At the HSE06 level, B3 aluminium phosphide shows a theoretical energy band gap of 2.27 eV. When it is measured, the band gap is 2.41 eV (zincblende, 298 K, indirect).
According to r2SCAN, eta carbide (Fe₂C) has a shear modulus of 107 GPa and a Young's modulus E of 279 GPa.
At the r²SCAN+rVV10 level, the (311) surface of ZrPtCu4 in F-43m shows a surface energy σ of 2.33 J m⁻².
At the HSE06 level, ZnB2C8N8 in P-3m1 shows a theoretical energy band gap of 7.33 eV.
At the HSE06 level, RhBO₃ in R3̄c, #167 shows a theoretical energy band gap of 3.14 eV.
At the r²SCAN+rVV10 level, Sc₂MoO₆ in P321, #150 shows a m*_DOS,e of 1.88 m0, a hole DOS mass of 10.50 m0, a smallest vertical gap to the next band up among states near the conduction band edge of 0.30 eV, an electron effective mass in the lightest direction of 1.46 m0, an effective electron mass mn* in the direction of largest mass of 2.40 m0 and an abs(Ec↑ − Ec↓) of 0.00 eV.
According to r²SCAN+U, Mn₅O₈ in C2/m, #12 has a highest Γ-point phonon frequency without LO–TO splitting of 694 1/cm.
According to r²SCAN, against HSE06's band edges, palladium substituting for aluminum in GaAl₂P₃ in Cc, #9 has a donor level below the CBM of 1.53 eV, an acceptor level position above Ev of 1.13 eV and a deepest defect energy level (above the VBM or below the CBM, whichever is closer) of 1.13 eV.
At the the study of a defect (r²SCAN+rVV10, against HSE06's band edges) level, Fe on Sb's site in Sb2Te3 in R-3m shows a formation energy of the defect with the Fermi level at mid-gap, under growth conditions that favour it of 0.22 eV and a ΔHf of the defect at EF = E_VBM + Eg/2 on its energetically preferred site, in its most favorable growth limit of 0.22 eV.
At the the study of doping limits (r²SCAN+rVV10, against HSE06's band edges) level, antiperovskite Sr₃BiN shows an n-type doping limit below the conduction band minimum of -0.93 eV, a lowest Fermi level attainable by p-type doping, referenced to the VBM of 0.05 eV and a higher of the two doping limits, each measured into the gap from its band edge of 0.05 eV.
At the r2SCAN level, nickel aluminum oxide (NiAl₂O₄) in Fd3̄m, #227 shows a density of 4.44 g/cm³, a ΔE vs. competing phases of 70 meV atom⁻¹ and an energy of cohesion of 5.95 eV atom⁻¹. Measurements on it find a density of 4.5 g/cm³ (spinel, X-ray density).
According to r2SCAN, the CaAg₆Ga₂(112) surface in P4/mmm, #123 (remark: on (112), N next to Ca, H to Ca and Ga) has a kinetic barrier to dissociation of surface-bound NH₃ with the r2SCAN meta-GGA of 1.57 eV, a r2SCAN E_act for surface dissociation of NH₃ (gas-phase initial state) of 0.65 eV and an energy of the NH₃ dissociation transition state with the r2SCAN functional of 0.65 eV.
At the r²SCAN+rVV10 level, the MgRh₂Ge(110) surface in Fm3̄m, #225 shows an E_vac − EF of 4.47 eV.
At the r2SCAN level, PbCuPdSe₃ in P2₁2₁2₁, #19 shows a density of 7.34 g/cm³, a ΔE vs. competing phases of 52 meV atom⁻¹, an energy of cohesion of 3.44 eV atom⁻¹ and a density of states at the Fermi level of 0.82 per eV per atom.
According to r²SCAN+U, Li₄Fe₃Cr₃Sb₂O₁₆ in Cm, #8 (remark: the magnetic order is undecided) has a magnetization M of 0.29 μB/atom.
According to r²SCAN+rVV10, Nd₅Te₇ in C2/m, #12 has a ΔEf of -1.71 eV atom⁻¹.